DFT results

According to DFT-LDA, wurtzite AlN with zirconium substituted on 6.25% of cation sites and a compensating cation-vacancy concentration of 2.08% of cation sites ((0001)-oriented film at -3% epitaxial strain, biaxial, one Al44Zr3N48 special quasirandom structure, uniform switching through the hexagonal layered (h-BN-type) phase) (remark: not checked against measurements) has a switching barrier of 526.3 meV per formula unit, an energy of the reversed state relative to the start, with the dopants left in place of 0.2 meV per formula unit and a spontaneous polarization (half the charge switched along c) of 143.8 μC/cm². At the HSE06 on r2SCAN+rVV10 geometries level, AlN (wurtzite), Zn content 8.33% and Ti content 8.33% of cation sites ((0001)-oriented film at -3% epitaxial strain, biaxial, one Al40Zn4Ti4N48 special quasirandom structure, uniform switching through the hexagonal layered (h-BN-type) phase) (remark: not checked against measurements) shows a switching barrier of 592.9 meV per formula unit. According to GGA-PBEsol, Ti-doped polar orthorhombic HfO2 (Pca2₁) with Ti on 12.5% of cation sites ((001) thin film, in-plane biaxial strain -2%, one Hf28Ti4O64 quasirandom supercell, homogeneous ferroelectric switching with the path passing through the tetragonal polymorph) (remark: not checked against measurements; the tetragonal structure is distorted) has a switching barrier of 90.5 meV per formula unit, an energy of the reversed state relative to the start, with the dopants left in place of 1.8 meV per formula unit and a spontaneous polarization (half the charge switched along c) of 63.1 μC/cm². According to HSE06 on r2SCAN+rVV10 geometries, zinc-doped ZrO2 in the polar Pca2_1 phase, Zn on 3.12% of cation sites with compensating V_O on 1.56% of O sites (Zr31ZnO63 SQS (one configuration), (001) film strained biaxially by +2%, collective polarization reversal with role reversal of polar and spacer layers) (remark: not checked against measurements; the path passes a structure below both polar states; may be too low, as this method's own top may lie elsewhere) has a switching barrier of 8.6 meV per formula unit. At the r2SCAN meta-GGA level, wurtzite Zn0.67Mg0.33O with 8.33% of the anions replaced by Se (0 GPa, one Zn32Mg16O44Se4 quasirandom supercell, spatially uniform +P to −P switching through P6_3/mmc) (remark: not checked against measurements) shows a switching barrier of 114.4 meV per formula unit, an energy of the reversed state relative to the start, with the dopants left in place of 7.3 meV per formula unit and a spontaneous polarization (half the charge switched along c) of 78.4 μC/cm². At the r2SCAN+rVV10 level, wurtzite AlN in which Si replaces 8.33% of the cations and C replaces 8.33% of the anions (stress-free, single Al44Si4C4N44 special quasirandom structure, lowest-barrier path found without constraints for polarization reversal in 48 formula units) (remark: not checked against measurements) shows a switching barrier of 97.1 meV per formula unit. According to r2SCAN+rVV10, polar o-HfO2 co-doped on the cation sublattice with Ca (3.12%) and Nb (6.25%) (σ = 0, Hf29Nb2CaO64 SQS (one configuration), homogeneous P reversal through Pbcm, O anions traversing the metal planes) (remark: not checked against measurements) has a switching barrier of 158.9 meV per formula unit, an energy of the reversed state relative to the start, with the dopants left in place of -0.6 meV per formula unit and a spontaneous polarization (half the charge switched along c) of 67.6 μC/cm². At the r2SCAN meta-GGA level, polar o-ZrO2 co-doped on the cation sublattice with Sc (3.12%) and V (3.12%) (zero stress, single Zr30ScVO64 SQS cell, homogeneous polarization switching with polar and spacer layers interchanged) (remark: not checked against measurements) shows a switching barrier of 27.5 meV per formula unit, an energy of the reversed state relative to the start, with the dopants left in place of -1.1 meV per formula unit and a spontaneous polarization (half the charge switched along c) of 46.3 μC/cm².